Computed values

[LDA] zb-Ga0.75Sc0.25N:Gd with Gd on 2.08% of cation sites, relaxed lattice parameters and positions (zero stress), one Ga35Sc12GdN48 SQS, no configurational averaging (remark: not checked against measurements): ΔE vs. wurtzite (B4) = 53.7 meV per formula unit
[r2SCAN+rVV10] amorphous InGaZnO4 with a surface OH density of 6.9 nm⁻², Hf atom (bonded to 4 Cl, and to 2 O of the surface) of intact adsorbed HfCl4, adsorption density 0.86 nm⁻² (remark: one small patch, and a learned potential made the glass; the surface is metastable, as it has a lower form; a bond of the surface opens): smallest bonded Hf–Cl distance = 2.39 angstrom, length of the longest hafnium–chlorine bond = 2.54 angstrom, minimum adsorbate–substrate bond length d(Hf–O) = 1.99 angstrom, maximum bond length r_max(Hf–O_surf) = 2.20 angstrom, height above the topmost non-hydrogen atom of the adsorbate-free surface = 0.0 angstrom
[rev-vdW-DF2//r2SCAN+rVV10] Si(111), with one F on each top Si atom, etch step (*Si)3Si• + FNO(g) → (*Si)3SiF + NO(g) (the dangling bond taking F from FNO), 1.15 nm² cell (remark: not checked against measurements): reaction energy from the separated reactants to the separated products = -2.52 eV, ΔE from separated reactants to adsorbed products, prior to desorption = -2.67 eV, E_des(product) = 0.15 eV
[HSE06-D3(BJ)//r2SCAN+rVV10] amorphous SiO2 surface with a coverage of 4.1 OH/nm², etch step (*O)2Si(OH)2 + H2O(g) + H2O(g) → (*O)Si(OH)3 + *OH + H2O(g) (H2O breaking the Si-O back bond, with a second H2O as the proton's relay; once the site has reacted with 1 H2O), four-coordinate Si site, Si-O = 1.62/1.63/1.63/1.64 Å in the initial state, 1.63 Å bond dissociates, 1.45 nm² periodic cell (remark: not checked against measurements; one patch of a glass that a learned potential made; one site of one small amorphous model; the surface is metastable, as it has a lower form): simultaneous adsorption energy of both reactant molecules (below zero when bound) = -1.35 eV, reaction energy from separated reactants to separated products = -0.41 eV, ΔE_r for the most favorable site identified (isolated reactants → isolated products) = -0.57 eV, reaction energy before product desorption (relative to isolated reactants) = -0.94 eV, E_des of the gaseous product = 0.54 eV
[r²SCAN] amorphous In-Zn-O with In:Zn = 1:1, O atom (bonded to 2 In and 2 Zn; 3.30 Å from the defect) (the higher in coupling of 2 such) at interstitial H (charge -1; as a hydroxyl; nearest metals In at 2.3 Å, In at 2.7 Å, Zn at 2.8 Å, In at 2.8 Å and Zn at 3.0 Å) (remark: such values missed their lab check; a learned potential made the glass; it may ionize in a larger cell; metals trap two of the electrons, and in HSE06 such forms are almost never as stable as charge +1; includes a lasting rearrangement of the glass): C_Q(¹⁷O) = 2.38 MHz, η_Q = 0.54
[HSE06-D3(BJ)//r2SCAN+rVV10] 2×1 reconstruction of the clean Ge(001) surface, reaction SiCl2(g) → SiCl2* (addition to dangling bonds; the Si atom bridges the two sites) at the two atoms of one dimer (bare Ge and bare Ge), A = 2.56 nm² per surface cell (remark: not checked against measurements): energy of reaction, from isolated reactants to product = -2.24 eV
[DD-r2SCAN] bixbyite In2O3 (space group Ia-3), interstitial O, net spin 0 μB at charge +2 and 1 μB at charge +1, in a metastable form at charge +2: offset ΔQ of the potential energy curve minima for charge states +2 and +1 = 6.44 amu^½ Å, largest shift in atomic position between the relaxed +2 and +1 charge states = 0.97 angstrom
[r²SCAN] amorphous In-Zn-O (In:Zn = 2:1) (remark: a learned potential made the glass): fraction of 3-fold coordinated Zn atoms = 1 %, fraction of 4-fold coordinated Zn atoms = 75 %, fraction of 5-fold coordinated Zn atoms = 24 %